{"compound": "diamond cubic elemental silicon", "space_group": "Fd-3m", "system": "Ru_i center, charge +1, spin 1/2, about D2d symmetry, nucleus: Ru with 10 Si at 2.44 to 2.77 Å, part of the defect and with the most spin", "method": "r2SCAN on HSE06 geometries", "net unpaired spin inside the atomic Voronoi polyhedron [electrons]": 0.526}
{"compound": "La/Cl co-substituted polar orthorhombic ZrO2, La at 3.12% of the cation sublattice and Cl at 1.56% of the anion sublattice", "system": "cell and ions relaxed to zero stress, single Zr31LaO63Cl SQS cell, single-domain state, 1 along the long axis, 3 along P measured from the fluorite phase", "method": "GGA-PBEsol", "remark": "not checked against measurements", "stress-form piezoelectric constant (e33) [C m⁻²]": -1.56, "stress-form piezoelectric constant (e31) [C m⁻²]": -1.71, "stress-form piezoelectric constant (e32) [C m⁻²]": -1.80, "stress-form piezoelectric constant (e15) [C m⁻²]": -0.29, "stress-form piezoelectric constant (e24) [C m⁻²]": 0.71}
{"compound": "the reaction Mo(C6H6)(CO)3* → Mo(cyclo[CCHCHCHCHCH])(CO)3* + H* on Mo(110) precovered with 11.4 O per nm²", "system": "1.75 nm² cell", "method": "RPBE//rev-vdW-DF2", "remark": "the layer has a lower arrangement that the search missed; the layer rearranges into a higher form than its reference, and a lower one may exist", "reverse reaction barrier with respect to separately adsorbed products [eV]": 1.93, "transition-state level on the energy profile, with the gas-phase reactant as zero [eV]": 3.16}
{"compound": "α-quartz silicon(IV) oxide", "space_group": "P3_221", "system": "Re_Si center, charge -1, spin 2, about C2 symmetry, nucleus: O with 2 Si at 1.62 to 1.63 Å, 4.28 Å from the atom with the most spin, mean of 2 alike", "method": "r2SCAN on HSE06 geometries", "remark": "the ground state is unsure", "CQ(¹⁷O) [MHz]": -4.47, "net unpaired spin inside the atomic Voronoi polyhedron [electrons]": 0.007}
{"compound": "Ge(100)-2×1 covered by OH and H (one each per dimer), same-side OH arrangement along the dimer row", "system": "reaction O-H* + Hf(NMe2)4 → O-Hf(NMe2)3* + HNMe2 (first ligand exchange), periodic surface cell, 1.28 nm²", "method": "r2SCAN+rVV10", "new Hf-O bond length in the product [Å]": 1.93}
{"compound": "bare copper(111)", "system": "tetrakis(tert-butoxo)hafnium adsorbed on a full inhibitor layer of pyridine (bound by pyridine → C5H4N* + ½ H2; 4.7 per nm²), simulation cell cross-section 1.48 nm²", "method": "rev-vdW-DF2//r2SCAN+rVV10", "remark": "not checked against measurements", "molecular E_ads, negative for exothermic adsorption [eV]": -0.73}
{"compound": "hafnium(IV) silicate (HfSiO4)", "space_group": "I4_1/amd", "system": "Y_Hf center", "method": "DD-RSH-CAM", "remark": "a lower state may be missing; a charge may not be stable; this method missed its lab check on levels", "emission FWHM at 300 K for electron capture in charge state 0 [eV]": 0.83}
{"compound": "a-InGaZnO4 model prepared by cooling at 270 K/ps", "system": "In atom (with a share of the trapped electrons; neighbours O at 2.17, 2.24, 2.25 and 2.55 Å; nearest metal In at 2.86 Å; 0.99 Å from the defect) at an O vacancy (charge 0; the missing O was bonded to 2 In and 1 Ga; nearest metals In at 1.0 Å, In at 2.2 Å, Ga at 2.9 Å, Ga at 3.4 Å and Zn at 3.7 Å)", "method": "r²SCAN", "remark": "a learned potential made the glass; the structure isn't a minimum in HSE06", "increase in s-electron count within the atomic sphere relative to the same atom without the defect": 0.16}